First-principles data

Cu-Ir-In compound CuIrIn4 (space group P4/mmm)
functional: PBEsol
volume: 21 Å³/atom

B4P3Sb (space group Amm2), neutral native antimony interstitial, 64-atom cell, from the pure elements
functional: PBEsol
remark: doubtful: a label or description may not fit the structure that was computed
energy of formation: 6.5 eV

Mn-Ir compound MnIr8 (space group I4/mmm), ruthenium substitutional on iridium (next to 10 Ir and 2 Mn), 1 in 24
functional: optPBE-vdW
remark: doubtful
net spin magnetic moment per cell: 3.496 μ_B

Sc2Co6B (space group Fm-3m), neutral Co-on-Sc antisite, 36-atom cell
functional: AM05
average DOS within approximately ±0.4 eV of the Fermi level: 1.168 states/eV per atom
DOS spin polarization near EF: -48.69 %
net spin magnetic moment per cell: 21.53 μ_B
max. atomic spin moment ms: 1.854 μ_B

Ag2In2SSe3 (space group C2), Sb substituting for S, 1 in 4
functional: LDA
remark: doubtful: it includes the strain energy of another functional's geometry
substitution energy: 1.7 eV

Sr-Ni-In compound SrNi2In2 (space group C2/m), (110) face, 11.4 Å film
functional: r²SCAN+rVV10
γ_surf: 1.2 J/m²

Nb2AlSb3 (niobium aluminum antimonide) (space group P-4m2), neutral interstitial helium atom, 24-atom cell
functional: OFR2
average DOS within approximately ±0.4 eV of the Fermi level: 0.272 states/eV per atom

Hg2InSe (space group C2/m), (010) surface, 10.2 Å film
functional: PBEsol
ionization potential (IP): 4.6 eV

W2B (tungsten hemiboride) (space group I4/mcm), (101) face, 3.6 Å film
functional: r2SCAN
E_vac − EF: 4.0 eV

Rh-Au-Bi compound RhAu2Bi4 (space group C2/m)
functional: r2SCAN
length of lattice vector a: 10.60 angstrom
b-axis length: 8.810 angstrom
c-axis length: 9.118 angstrom

Ge2STe (space group Pmc21), 2D sheet, 2 layers
functional: rSCAN
remark: doubtful
electron affinity (EA): 3.5 eV

CrGa2AlO6 (chromium gallium aluminum oxide) (space group R3), tin substitutional on chromium, 1 in 4
functional: PBEsol
remark: doubtful: the moment doesn't fit the electron count, so bands are partly filled on this k-mesh
net spin magnetic moment per cell: 9.482 μ_B
max. atomic spin moment ms: 2.613 μ_B

Sb8Te3 (space group C2/m), sulfur substitutional on tellurium (6-fold site), 1 in 9
functional: optB86b-vdW
remark: doubtful
average DOS within approximately ±0.4 eV of the Fermi level: 0.195 states/eV per atom

CsCl-type VRu, molybdenum substitutional on vanadium, 1 in 16
functional: r2SCAN
average DOS within approximately ±0.4 eV of the Fermi level: 1.243 states/eV per atom

LaYO2 (lanthanum yttrium oxide) (space group R-3m), (11-20) face, 13.4 Å film
functional: r²SCAN+D3(BJ)-ATM
E_vac − EF: 2.3 eV

CoCrAs2 (cobalt chromium arsenide) (space group Pmn21)
functional: PBEsol
lowest Γ-point phonon frequency excluding acoustic modes (imaginary reported as negative): 113.1 cm⁻¹